Calculated properties

## Ba₂SrSn₂Sb₄ (C2/m, No. 12), (010) facet, d_slab = 5.3 Å
LDA results
remark: doubtful: it includes the strain energy of another functional's geometry
surface energy: 0.55 J/m^2

## HfPdSi₂ (Pmc2₁, No. 26), (010) facet, d_slab = 20.9 Å
PET-OMAD-S (machine-learned potential) results
surface energy: 2.58 J/m^2

## V8Mo (I4/mmm), (101) surface, 8.5 Å film
N12 results
remark: doubtful: it includes the strain energy of another functional's geometry
surface energy: 2.89 J/m^2

## ScRu₃Sn₂ (P3̄m1, No. 164), (101̄0) facet, d_slab = 3.9 Å
HSE06 results
remark: doubtful: it includes the strain energy of another functional's geometry
surface energy: 2.21 J/m^2

## Sr₅Ca₂ (C2/m, No. 12), (110) facet, d_slab = 10.6 Å
rev-vdW-DF2 results
remark: doubtful: it includes the strain energy of another functional's geometry
surface energy: 0.49 J/m^2

## HfCuSiAs (P4/nmm, No. 129), (100) facet, d_slab = 7.2 Å
r2SCAN results
surface energy: 1.76 J/m^2

## TiPd₂Sn (I4/mmm, No. 139), (100) facet, d_slab = 8.5 Å
r2SCAN results
surface energy: 1.57 J/m^2

## Fe₅Co₃PdNi (P4mm, No. 99), (110) facet, d_slab = 3.8 Å
HSE06 results
remark: doubtful: it includes the strain energy of another functional's geometry
surface energy: 2.14 J/m^2

## RhNiZn₂ (Fm3̄m, No. 225), (110) facet, d_slab = 4.1 Å
PBEsol results
surface energy: 1.83 J/m^2

## ZrNb₂N (P4/nmm, No. 129), (100) facet, d_slab = 9.8 Å
LDA results
remark: doubtful: it includes the strain energy of another functional's geometry
surface energy: 2.79 J/m^2

## W₂IrRh (P4/mmm, No. 123), (110) facet, d_slab = 7.7 Å
r2SCAN results
surface energy: 3.50 J/m^2

## MnP-type NiSi (Pnma), (001) surface, 11.0 Å film
vdW-DF2 results
surface energy: 1.36 J/m^2